NbCoNiSi₂ (space group #119)
functional: DFT-LDA
electronic DOS in a window of about ±0.2 eV centered on the Fermi energy: 0.791 states/eV per atom
largest local magnetic moment (spin contribution): 0.000 Bohr magnetons

Ir₂ZnGa (space group #123)
functional: r2SCAN+SOC
electronic DOS in a window of about ±0.2 eV centered on the Fermi energy: 0.233 states/eV per atom